r2SCAN+D4 predicts that MoO2I2 (C2/c, #15) has a ΔEf of -1.25 eV per atom. r2SCAN+rVV10 gives CuSn2Bi3 intermetallic (P3, #143) a ΔEf of 0.03 eV per atom.